* wurtzite GaN (P63mc), B on Ga's site next to interstitial F, charge -1, C3v symmetry, local vibrational mode: the 6th highest of 7, 2-fold degenerate, in a phonon gap: r2SCAN KE(N)/KE(mode) for N at 1.63 Å from defect B (higher ratio of 2 such atoms) 0.21, normalized kinetic energy distribution (KED) weight in the mode for a neighboring N atom 1.62 Å away from the defect's B 0.21, fraction of the mode's kinetic energy localized on the defect's B atom 0.19, fraction of the mode's kinetic energy on an N atom 1.63 Å from the defect's B (smaller fraction of 2 such atoms) 0.17, fraction of the mode's kinetic energy localized on the defect's F atom 0.02
* zincblende InP, P-on-In antisite defect next to a Cd atom occupying an In lattice site (PIn–CdIn), charge -1, C1 symmetry, local vibrational mode: the 4th highest of 10, mostly of atoms other than the defect's P, in a phonon gap: r2SCAN modal kinetic energy fraction (one P at 2.28 Å from the defect P) 0.24, mode kinetic energy fraction on the top contributor of 3 nearby P atoms 0.21, modal kinetic energy fraction (one P at 2.26 Å from the defect P) 0.14, mode kinetic energy fraction on the 2nd-largest contributor of 3 nearby P atoms 0.07, modal KE fraction (nearby P, 3rd highest value of 3) 0.06, modal kinetic energy fraction (one P at 2.23 Å from the defect P) 0.04
* 3C-SiC (F-43m, #216), P atom occupying a Si lattice site next to a C-on-Si antisite defect (PSi–CSi), 3C polytype, charge +1, Cs symmetry, local vibrational mode: the 6th highest of 6, mainly a stretch of C-C, in a phonon gap: r2SCAN modal kinetic energy fraction (one C at 1.69 Å from the defect C) 0.53, fraction of the mode's kinetic energy localized on the defect's C atom 0.10, mode KE fraction on C at 1.67 Å from the defect C (maximum over 2 such atoms) 0.05, mode localisation by kinetic energy fraction on the more weakly participating of 2 C neighbours 1.67 Å from the defect's C 0.04, modal kinetic energy fraction (one C at 1.72 Å from the defect C) 0.04